full-Heusler FeCo2Ga, Hf_Ga, 1 of 8 replaced by PBEsol -> near-Fermi-level density of states (DOS, window half-width ≈ 0.4 eV) 0.564 states/eV per atom, spin polarization near the Fermi level -22.19 %, net spin magnetization integrated over the cell 40.43 μ_B, largest local magnetic moment (spin contribution) 2.824 μ_B
Hf2 N4 Sc1 Zr1 (P2/m, monoclinic), neutral Va_Sc, 32-atom simulation cell by SG4 -> near-Fermi-level density of states (DOS, window half-width ≈ 0.4 eV) 0.249 states/eV per atom
Li2O (Pnma), Rb substituting for Li (3-fold site), 1 in 32 by r2SCAN -> substitution energy E_sub 4.02 eV
Ba1 N3 V1 (Cmcm, orthorhombic), (100) surface plane, 8.5 Å thick by PBEsol -> magnetic moment per atom 0.09 μB per atom
Mg3 S1 Se3 Sn1 (Cm, monoclinic) by PBEsol -> mean atomic volume 21.2 Å³/atom
I6 Pb5 S2 (C2/m, monoclinic), isolated sheet, 3L by r2SCAN -> ionization potential 6.05 eV
Ge6 Nb2 Ti1 (C222, orthorhombic) by BLYP -> near-Fermi-level density of states (DOS, window half-width ≈ 0.4 eV) 0.344 states/eV per atom
MgAgSb (magnesium silver antimonide) (I-4c2, tetragonal), Bi_Sb, 1 of 8 replaced by mBEEF -> near-Fermi-level density of states (DOS, window half-width ≈ 0.4 eV) 0.109 states/eV per atom
Cd1 La1 Mg5 Y1 (P4/mmm, tetragonal) by SevenNet-0 (machine-learned potential) -> ΘD (elastic) 208.5 K
Ag6 O8 Zn1 (Fm-3m, cubic) by PBEsol -> near-Fermi-level density of states (DOS, window half-width ≈ 0.4 eV) 0.458 states/eV per atom
Pb2 Pd1, film with its surfaces parallel to the (100) planes, around 14 angstroms thick, outermost lead swapped out for tin by HSE06 (remark: doubtful) -> near-Fermi-level density of states (DOS, window half-width ≈ 0.2 eV) 0.464 states/eV per atom
Ba2 La1 Nb1 O6 (P21/c, monoclinic), neutral Nb_La, 40-atom simulation cell by HISS (remark: doubtful: the moment doesn't fit the electron count, so bands are partly filled on this k-mesh) -> calculated maximum gap around the Fermi energy 2.600 eV, calculated energy separation between the highest filled and lowest empty states 0.000 eV, net spin magnetization integrated over the cell 1.5 μ_B, largest local magnetic moment (spin contribution) 0.598 μ_B
Nb1 P1 Sc1 (Pnma, orthorhombic), (010) surface plane, 5.3 Å thick by PBEsol -> near-Fermi-level density of states (DOS, window half-width ≈ 0.2 eV) 0.857 states/eV per atom
Ni1 Pt2 Si3 Ti3 (Imm2, orthorhombic) by HISS -> calculated minimum direct energy gap 1.421 eV, reciprocal of the direction-averaged inverse hole effective mass 0.816 m_e
Hf3 N8 Si3 (C2, monoclinic) by r2SCAN -> unit-cell parameter a 9.278 Å, b 7.335 Å, c-axis length 6.596 Å
alpha-NbPd3 by HISS -> near-Fermi-level density of states (DOS, window half-width ≈ 0.4 eV) 0.338 states/eV per atom
Co1 Cu2 Sc3 (Cmmm, orthorhombic) by PBEsol+DMFT -> highest long-lived on-site d-electron moment in the paramagnetic (PM) phase 0.223 μ_B, largest equal-time local magnetic moment of any d shell 1.429 μ_B, quasiparticle mass renormalisation 1.162
B3 Ga1 N3 P1 (P3m1, trigonal), (11-20) surface plane, 5.8 Å thick by HSE06 -> calculated band-gap energy 1.83 eV
YRh2Zn3 (P6/mmm), neutral Zn vacancy, 36-atom cell, from the pure elements by PET-OMAD-S (machine-learned potential) -> ΔEf 1.89 eV
ordered Mg0.5Zn0.5O (P4/nmm, tetragonal), Cu_Zn, 1 of 8 replaced by MS0 -> net spin magnetization integrated over the cell 1 μ_B, largest local magnetic moment (spin contribution) 0.693 μ_B
CaZn2Al2 (I4/mmm), (100) surface, 6.1 Å film by r2SCAN -> average nearest-neighbour interatomic distance 2.619 Å, slab thickness between the outermost nuclei 4.195 Å, closest atom–atom distance 2.404 Å
ordered Mg0.2Cd0.4Hg0.4S (Imm2, orthorhombic) by PBEsol -> frequency of the lowest Γ-point optical mode (negative values denote imaginary frequencies) 24.22 cm^-1
UN2 (uranium dinitride) (Fm-3m, cubic), (111) surface plane, 9.0 Å thick by LDA+SOC -> surface formation energy 1.40 J/m^2
Al1 Ca1 Ga3 (I4mm, tetragonal) by r2SCAN+SOC -> near-Fermi-level density of states (DOS, window half-width ≈ 0.2 eV) 0.178 states/eV per atom
FeMn2Co3Pt4 (Amm2) by PBEsol (remark: doubtful: the cell and its end members may not have kept one structure) -> enthalpy of mixing ΔH_mix from the Amm2 end members FeCo5Pt4 and FeMn5Pt4 -1.089 meV atom⁻¹
Li3AgCu2P2S8 (C2) by HSE06 -> average nearest-neighbor distance around Ag (CN = 4) 2.518 Å, average nearest-neighbor distance around Li (CN = 4) 2.486 Å
HfZrCTe (P63mc), neutral H interstitial, 32-atom cell, from the pure elements by r2SCAN -> ΔEf 0.91 eV
Ag2 B1 Ga1 S4 (C2, monoclinic) by r2SCAN -> reciprocal of the direction-averaged inverse hole effective mass 0.844 m_e
Zr2WMo3 (R-3m), neutral Zr vacancy, 24-atom cell, from the pure elements by r2SCAN -> ΔEf 5.97 eV
Cs2PtBi2 (Cmcm) by PBE0 -> calculated band-gap energy 1.63 eV
Cu1 In1 (P6/mmm, hexagonal), (10-10) surface plane, 6.1 Å thick by PBEsol (remark: doubtful) -> near-Fermi-level density of states (DOS, window half-width ≈ 0.2 eV) 0.449 states/eV per atom
Ba1 Co1 O8 V2 (P-3, trigonal), (10-10) surface plane, 8.9 Å thick by LDA -> magnetic moment per atom 0.23 μB per atom